{"compound": "Sn3SiC", "space_group": "#46", "system": "external pressure of 4 GPa", "method": "r2SCAN", "longest distance from C to its first shell of neighbours [Å]": 1.657, "change in volume [%]": -4.518}